tetragonal BaWO<sub>4</sub>, Mg<sub>W</sub> center, with 12.5% magnesium by HSE06 (remark: doubtful) -> computed largest energy gap near the Fermi level 3.014 eV
FrAsH (C2/m, monoclinic), (010) facet, 5.7 Å thick film by PBEsol -> surface energy per unit area 0.25 J/m2